crystal; symmetry; case; theory; remark; result
ordered In0.25Ga0.75Se0.25S0.75; #156; -; PBE+D3(BJ); -; "C13 10.45 GPa; C33 38.42 GPa; C44 9.33 GPa"
ZrTe2; #164; -; PBE+D3(BJ); -; "C13 16.03 GPa; C33 62.68 GPa; C44 24.68 GPa; Poisson's ratio (Voigt–Reuss–Hill average) 0.197"
ordered Sn0.5Ge0.5; #164; -; WC; -; "C13 29.89 GPa; C33 101.3 GPa; C44 21.20 GPa; Poisson's ratio (Voigt–Reuss–Hill average) 0.305; calculated Vickers hardness (empirical relation) 3.320 GPa; longitudinal wave speed cL in a polycrystal 3.809 km s⁻¹"
ordered W0.25Mo0.75S1.5Se0.5; #187; -; GFN1-xTB (tight binding); doubtful: it relaxed to a cell whose proportions differ from the given one's by over 8%; "C13 11.27 GPa; C33 84.30 GPa; C44 8.78 GPa; Poisson's ratio (Voigt–Reuss–Hill average) 0.280"
ordered NaCl0.75Br0.25; #139; -; GGA-PBE; -; "C13 11.46 GPa; C33 46.89 GPa; C44 11.52 GPa; Poisson's ratio (Voigt–Reuss–Hill average) 0.253; longitudinal wave speed cL in a polycrystal 4.145 km s⁻¹; aggregate shear-wave velocity VS 2.382 km s⁻¹"
ordered AlAs0.5Sb0.5; #160; -; GGA-PBE; -; "C13 28.67 GPa; C33 114.9 GPa; C44 29.34 GPa"
Cr2CsP2; #139; -; GGA-PBEsol; -; "C13 24.57 GPa; C33 55.72 GPa; C44 19.75 GPa; maximum local spin moment 1.904 μ_B; Poisson's ratio (Voigt–Reuss–Hill average) 0.241; longitudinal wave speed cL in a polycrystal 4.061 km s⁻¹"
AlInScN3; #164; -; GGA-PBE; -; "C13 85.90 GPa; C33 428.4 GPa; C44 116.0 GPa; Poisson's ratio (Voigt–Reuss–Hill average) 0.241; longitudinal wave speed cL in a polycrystal 7.938 km s⁻¹; aggregate shear-wave velocity VS 4.637 km s⁻¹"
ScGa3O6; #146; -; r²SCAN; -; "C13 130.7 GPa; C33 326.2 GPa; C44 83.90 GPa; Poisson's ratio (Voigt–Reuss–Hill average) 0.313; longitudinal wave speed cL in a polycrystal 7.689 km s⁻¹; aggregate shear-wave velocity VS 4.008 km s⁻¹"
ordered AgTa0.5Nb0.5O3; #83; -; GGA-PBE; -; "C13 89.71 GPa; C33 410.6 GPa; C44 56.49 GPa; Poisson's ratio (Voigt–Reuss–Hill average) 0.285; longitudinal wave speed cL in a polycrystal 5.967 km s⁻¹; aggregate shear-wave velocity VS 3.270 km s⁻¹"
HgZnSiSe4; I-4; -; GGA-PBE; -; "C13 26.70 GPa; C33 46.21 GPa; C44 24.54 GPa"
MgScSe2I; I-4m2; -; GGA-PBEsol; -; "C13 40.76 GPa; C33 90.19 GPa; C44 10.35 GPa; Poisson's ratio (Voigt–Reuss–Hill average) 0.370; longitudinal wave speed cL in a polycrystal 3.857 km s⁻¹; aggregate shear-wave velocity VS 1.751 km s⁻¹"
SiSSe; #156; on the lattice of GeSSe; PBE+D3(BJ); -; "C13 5.15 GPa; C33 25.12 GPa; C44 13.34 GPa; Poisson's ratio (Voigt–Reuss–Hill average) 0.168"
ordered Hg0.5Zn0.5S; #186; -; GGA-PBE; -; "C13 39.24 GPa; C33 111.1 GPa; C44 19.97 GPa; Poisson's ratio (Voigt–Reuss–Hill average) 0.332; longitudinal wave speed cL in a polycrystal 3.846 km s⁻¹; aggregate shear-wave velocity VS 1.928 km s⁻¹"
HfCaS3; #156; -; GGA-PBEsol; -; "C13 55.65 GPa; C33 73.62 GPa; C44 40.78 GPa"
PbSiS4; P-4m2; -; r2SCAN+rVV10; -; "C13 14.99 GPa; C33 28.00 GPa; C44 11.09 GPa; Poisson's ratio (Voigt–Reuss–Hill average) 0.282"